{"formula": "InGaZnO4 quenched into the amorphous state at 3 K ps⁻¹", "case": "O atom (bonded to 1 Ga and 2 Zn; 3.83 Å from the defect) at an O vacancy holding two H (charge +2; as one H on metal and a hydroxyl; the missing O was bonded to 3 Ga; nearest metals Ga at 1.6 Å, Ga at 2.1 Å, Ga at 2.7 Å, Ga at 2.9 Å and In at 3.4 Å)", "xc": "HSE06 on r2SCAN geometries", "remark": "such values missed their lab check; a learned potential made the glass; includes a lasting rearrangement of the glass; the sign means little, as η is near 1", "C_Q(¹⁷O) [MHz]": -4.57}
{"formula": "methylated amorphous SiO2 (a model of SiOCH), with 2.8 Si-CH3 and 1.4 OH per nm²", "case": "MoO2Cl2 adsorbed on a full inhibitor layer of acetylacetone (enol) (bound by Hacac + OH* → C5H7O2* + H2O; 0.7 per nm²), 1.45 nm² cell", "xc": "ωB97M-V//r2SCAN+rVV10", "remark": "not checked against measurements; one patch of a glass that a learned potential made; the slab may have a lower form", "ΔE_ads for the molecularly adsorbed state (negative = stable) [eV]": -0.51}
{"formula": "baddeleyite-type HfO2", "case": "rhodium incorporated on the hafnium sublattice (RhHf), in its lowest form at each charge", "xc": "HSE06", "remark": "the spin is unsure; the supercell may bias an open shell's anisotropy; not checked against measurements", "thermodynamic transition level ε(+1/0) relative to the valence band maximum at a hydrostatic volumetric strain of -1.5% [eV]": 0.884, "thermodynamic transition level ε(+1/0) relative to the valence band maximum at a hydrostatic volumetric strain of +1.5% [eV]": 0.909, "ε(+1/0) − E_VBM at -2% biaxial (001) strain [eV]": 0.997, "ε(+1/0) − E_VBM at +2% biaxial (001) strain [eV]": 0.817, "(+1/0) charge transition level above the VBM at -1% strain under uniaxial stress along [100] [eV]": 0.925, "(+1/0) charge transition level above the VBM at +1% strain under uniaxial stress along [100] [eV]": 0.861}
{"formula": "Ru(0001) (clean surface)", "case": "bis(ethylcyclopentadienyl)ruthenium adsorbed on a full inhibitor layer of bis(dimethylamino)dimethylsilane (bound by SiMe2(NMe2)2 → SiC6H17N2* + ½ H2; 1.9 per nm²), 1.57 nm² cell", "xc": "r2SCAN+rVV10", "smallest separation between an H atom of the molecule and an N atom of an inhibitor [Å]": 2.49, "z(Ru, precursor) − z(top heavy atom, undisturbed layer) [Å]": 1.5, "Bader charge of the adsorbate [e]": 0.01}